DFT results

low quartz (silicon dioxide), pair made of a substitutional nitrogen impurity at the oxygen site and the copper interstitial (N_{O}–Cu_{i}), charge -1, spin 1/2, about C1 symmetry, nucleus: O with 2 Si at 1.60 to 1.65 Å, 3.37 Å from the atom with the most spin by r2SCAN on HSE06 geometries (remark: this charge is never the stable one; in a test radical the isotropic part was over 25% off the all-electron value) => isotropic ¹⁷O hyperfine coupling a -14.8 MHz, axial ¹⁷O hyperfine coupling b (A∥ = a + 2b) -2.87 MHz
amorphous InGaZnO4, O atom (bonded to 1 In and 3 Zn; 2.93 Å from the defect) at an O vacancy holding one H (charge -1; as H on metal; the missing O was bonded to 2 Ga and 1 Zn; nearest metals Zn at 1.6 Å, Ga at 1.8 Å, Ga at 1.9 Å, Zn at 3.2 Å and In at 3.3 Å) by HSE06 on r2SCAN geometries (remark: such values missed their lab check; a learned potential made the glass; it may ionize in a larger cell; metals trap two of the electrons, and in HSE06 such forms are almost never as stable as charge +1) => quadrupole coupling C_Q of ¹⁷O -2.03 MHz
initially bare amorphous HfO2, after adsorbing 7.5 HF per nm², 1.20 nm² cell by HSE06//r2SCAN+rVV10 (remark: a rebuilt layer, which a real surface needn't reach; one patch of a glass that a learned potential made) => shift of the vacuum level from the unmodified surface (against the potential deep in the slab) 0.46 eV
bare Ru(0001), reaction [C4H7O]* + Ru(chd)(CO)3 → [C4H7O]Ru(chd)(CO)2* + CO (Ru(chd)(CO)3 = tricarbonyl(1,3-cyclohexadiene)ruthenium) at a full inhibitor layer of butanal (bound by butanal → C4H7O* + ½ H2; 3.8 per nm²), 1.57 nm² cell by r2SCAN+rVV10 (remark: not checked against measurements; an unconfirmed saddle) => transition-state energy (relative to the separated reactants) 1.86 eV, activation barrier (from the adsorbed state) 2.62 eV
gaseous AsCl2(NCO)⁺, doublet, cation of: dichloro(isocyanato)arsine by ωB97X-D3(BJ) => zero-point energy 0.455 eV, lowest harmonic wavenumber 38 cm-1, highest harmonic wavenumber 2360 cm-1
diamond cubic Si [Fd-3m], interstitial Fe, charge +1, 3 unpaired electrons, no free-carrier scattering, 1e20 defects/cm³ by HSE06 (partly with r2SCAN force constants) + T-matrix and Boltzmann transport (remark: the same calculation in r2SCAN missed its lab check on dopants that give free carriers; leaves out scattering by the defect's spin or reorientation; rough, as its electronic state depends on the k-points) => mean phonon-defect scattering rate (1 THz) 0.16 ns⁻¹, mean phonon-defect scattering rate (1.5 THz) 1.1 ns⁻¹, mean phonon-defect scattering rate (2 THz) 7.7 ns⁻¹, mean phonon-defect scattering rate (3 THz) 120 ns⁻¹, mean phonon-defect scattering rate (4 THz) 95 ns⁻¹, mean phonon-defect scattering rate (6 THz) 110 ns⁻¹
gaseous PH2(tBu), name: (tert-butyl)phosphine by r2SCAN-D4//ωB97X-D3(BJ) (remark: this method's mean absolute error is over its lab check's limit) => vertical ionization energy 8.99 eV
tetragonal (P42/nmc) HfO2 with Sc on 3.12% of the cation sites and F on 1.56% of the anion sites, stress-free, one quasi-random Hf31ScO63F cell by HSE06 on r2SCAN+rVV10 geometries (remark: not checked against measurements) => highest filled level relative to the polar Pca21 phase's (aligned at the anions) -0.13 eV, lowest empty level relative to the polar Pca21 phase's (aligned at the anions) 0.07 eV
bare anatase TiO2(101) slab, ordered monolayer of the phosphonic acid C12H11O3P (R-PO(OH)2 → RPO3H* + H*, R = biphenyl-4-yl, H* on a surface anion), 3.45 molecules per nm², 2 per cell by rev-vdW-DF2 => mean number of bonds to the surface 1.5 per molecule, mean bond length from the molecule's O to the surface's Ti 2.00 Å
cubic Cu (copper) [Fm-3m], Cu vacancy at the (111) intrinsic stacking fault by r²SCAN (remark: not checked against measurements) => segregation energy (on the site nearest the fault plane, negative if bound) -0.010 eV
amorphous indium zinc oxide with an atomic In:Zn ratio of 1:1, O atom (bonded to 3 In and 1 Zn; 3.15 Å from the defect) at interstitial H (charge +1; as a hydroxyl; nearest metals Zn at 2.5 Å, In at 2.6 Å, In at 2.6 Å, Zn at 2.6 Å and Zn at 2.9 Å) by HSE06 on r2SCAN geometries (remark: such values missed their lab check; a learned potential made the glass; includes a lasting rearrangement of the glass) => quadrupole coupling C_Q of ¹⁷O -2.31 MHz
GaN (gallium(III) nitride), substitutional iridium impurity at the gallium site (Ir_{Ga}), charge +2, no free-carrier scattering, 1e20 defects/cm³ by HSE06 (partly with r2SCAN force constants) + T-matrix and Boltzmann transport (remark: the same calculation in r2SCAN missed its lab check on dopants that give free carriers; from a small supercell, whose images affect the defect strongly) => mean phonon-defect scattering rate from the mass change alone (1 THz) 0.15 ns⁻¹, mean phonon-defect scattering rate from the mass change alone (1.5 THz) 0.97 ns⁻¹, mean phonon-defect scattering rate from the mass change alone (2 THz) 4.4 ns⁻¹, mean phonon-defect scattering rate from the mass change alone (3 THz) 86 ns⁻¹, mean phonon-defect scattering rate from the mass change alone (4 THz) 86 ns⁻¹, mean phonon-defect scattering rate from the mass change alone (6 THz) 34 ns⁻¹
Cu3Al [Pmmn], r2SCAN structure, axes a < c < b by r²SCAN => ballistic conductance per area (across the (001) plane) 0.933 ×10¹⁵ S/m², ballistic conductance per area (across the (100) plane) 1.05 ×10¹⁵ S/m², ballistic conductance per area (across the (010) plane) 0.941 ×10¹⁵ S/m², ballistic conductance per area (across the (110) plane) 0.997 ×10¹⁵ S/m², ballistic conductance per area (across the (101) plane) 1.01 ×10¹⁵ S/m², ballistic conductance per area (across the (011) plane) 0.959 ×10¹⁵ S/m²
Mo [Im-3m] by r²SCAN => lattice constant a 3.156 Å; vs measured: a = 3.15 Å
cubic boron arsenide [F-43m], hydrogen interstitial (H_{i}), in the lowest form on its migration path by GGA-PBEsol (remark: not checked against measurements) => lowest principal value of the elastic dipole (positive if it expands the crystal) (charge -1, Fermi level at the valence band top) 3.2 eV, middle principal value of the elastic dipole (positive if it expands the crystal) (charge -1, Fermi level at the valence band top) 3.2 eV, highest principal value of the elastic dipole (positive if it expands the crystal) (charge -1, Fermi level at the valence band top) 8.3 eV
Co_3 cluster on monolayer WS2, lowest flat-lying form by r2SCAN+rVV10 => shortest Co-Co distance within the cluster 2.82 Å, shortest distance to a surface S atom 2.06 Å, net Bader charge on the cluster 1.21 e, net Hirshfeld spin moment on the cluster 3.3 μB, adhesion energy against the free cluster frozen in this shape (positive if bound) 4.37 eV
gas-phase reaction Zr(MeCp)2Me(OMe) → Zr(MeCp)2HMe + HCHO by r2SCAN-D4//PBE0-D3(BJ) (remark: not checked against measurements) => reaction enthalpy at 298 K 244.6 kJ/mol
sapphire (aluminium oxide), pair made of a substitutional nitrogen impurity at the oxygen site and a vacant oxygen site (N_{O}–Va_{O}), charge 0, spin 1/2, about C1 symmetry, nucleus: N with 4 Al at 1.83 to 1.88 Å, part of the defect, 4.12 Å from the atom with the most spin by r2SCAN on HSE06 geometries (remark: in a test radical the isotropic part was over 25% off the all-electron value) => isotropic ¹⁴N hyperfine coupling a 14.4 MHz, axial ¹⁴N hyperfine coupling b (A∥ = a + 2b) 3.59 MHz
orthorhombic HfSi (hafnium monosilicide) [Pnma], interstitial hafnium (Hf_{i}), Hf-Hf dumbbell on Hf's site, lowest such form found by RPBE + dilute-defect thermodynamics with r2SCAN vibrations (remark: not checked against measurements) => log10 of the equilibrium concentration per lattice site at 400 °C (stoichiometric crystal) -62.5, log10 of the equilibrium concentration per lattice site at 400 °C (0.2 at.% excess Hf) -50.4, log10 of the equilibrium concentration per lattice site at 400 °C (0.2 at.% excess Si) -70.9
amorphous In-Ga-Zn oxide (In:Ga:Zn = 2:2:1), O atom (of a hydroxyl; neighbours In at 2.17 Å (which has 6 O), In at 2.24 Å (6 O), In at 2.28 Å (6 O); H at 0.988 Å; 0.99 Å from the defect) at interstitial H (charge +1; as a hydroxyl; nearest metals In at 2.3 Å, Ga at 2.6 Å, In at 2.6 Å, In at 2.7 Å and Ga at 2.9 Å) by r2SCAN ΔSCF (remark: a learned potential made the glass; without the cell's charged background, about 0.2 eV higher per unit of positive charge) => core-level O 1s binding-energy shift (relative to its element's mean in the defect-free film) 1.21 eV
Rh(MeCp)(chd) adsorbed on Rh(111), chd: 1,3-cyclohexadiene by rev-vdW-DF2 => shortest bond from adsorbate C to surface Rh 2.23 Å, longest Rh-C bond length within the adsorbate 2.38 Å, longest C-C bond length within the adsorbate 1.54 Å
gaseous AuMe(C2H4)⁺, doublet, cation of: (ethylene)(methyl)gold by ωB97X-D3(BJ) => zero-point energy 2.391 eV
aqueous oxidation of the Si-C bond of Si(OH)3-CH3 (a cluster model of a low-k organosilicate) by H2O2 with F⁻, 3 further explicit waters, etchant at 1 mol/L, its parts already together, multistep oxidation by DLPNO-CCSD(T)/CBS//B3LYP-D4 plus ωB97M-V/SMD solvation (remark: this method missed its lab check) => Gibbs energy of the reactant complex relative to the separated reactants (25 °C) 10.3 kJ/mol, Gibbs energy of the first transition state relative to the separated reactants (Si-O forms and H transfer, 25 °C) 74.6 kJ/mol, Gibbs energy of the intermediate relative to the separated reactants (adduct, 25 °C) 62.0 kJ/mol, Gibbs energy of the second transition state relative to the separated reactants (C-O forms, Si-C breaks, O-O breaks and H transfer, 25 °C) 147.3 kJ/mol, Gibbs energy of the product complex relative to the separated reactants (25 °C) -329.6 kJ/mol
an extra Al atom in amorphous Ta40W35Si25, relaxed from the largest voids, mean over sites by RPBE on r2SCAN geometries (remark: not checked against measurements; a learned potential made the glass; the glass settled further at some sites) => solution energy (against bulk Al) 0.62 eV